## CoNiCu (P3m1), +1.5% biaxial (10$\bar{1}$0) strain at constant perpendicular cell length
LDA results
net moment: 0.66 μB per atom

## WMoO6 (Pmm2), +2.25% shear strain between [010] and [100]
SevenNet-l3i5 (machine-learned potential) results
energy relative to the unstrained cell: 1.354 meV/atom
shear stress: 1.326 GPa